When the (11-20) surface of Al2PAs (space group P3m1) (5.9 Å film) is calculated with LDA, the theoretical band gap is 1.0 eV.
When GaAl₂As₃(100) (space group No. 119) (film 4.0 angstroms in thickness) is calculated with HSE06@PBE, the theoretical band gap is 2.5 eV.